Calculated properties

InScY2N4 [P4mm, No. 99], (001) biaxial strain, ε = +1% / SCAN0 / calculated lowest direct band-gap energy E_dir: 2.477 eV
SnPbTe2 [R3m, No. 160], uniaxial strain ∥ [1-100]: +2.4%, transverse dimensions constant / WC / calculated lowest direct band-gap energy E_dir: 1.010 eV
TaInO4 [Cmmm, No. 65] / RS-DDH / calculated lowest direct band-gap energy E_dir: 4.580 eV
CuBa4NaC2O10 [I-42m, No. 121], under an applied pressure of 6 GPa / vdW-DF-C09 / calculated lowest direct band-gap energy E_dir: 1.709 eV
wurtzite BeS / GW (G₀W₀@r2SCAN) / calculated lowest direct band-gap energy E_dir: 6.881 eV
tetragonal BaTiO3 [P4mm] / SOGGA / calculated lowest direct band-gap energy E_dir: 2.117 eV; vs measured: smallest direct gap = 3.05 eV (tetragonal, single crystal, 298 K, from k^2 extrapolation, optical absorption edge)
Mg3CdO4 [Pmmm], -0.75% uniaxial strain along [100] / DD-RSH-CAM / calculated lowest direct band-gap energy E_dir: 6.002 eV
In2SrS4 [I422, No. 97] / HSE06 / calculated lowest direct band-gap energy E_dir: 3.321 eV / m_h* (harmonic average over directions): 0.883 m_e